{"formula": "In2TeS", "sg": "Ima2", "xc": "r²SCAN", "d_max from In to its first coordination shell [angstrom]": 4.258}
{"formula": "CoRhCl6", "sg": "R-3", "case": "at 12 GPa", "xc": "revTPSS", "max. atomic spin moment ms [Bohr magnetons]": 0.000}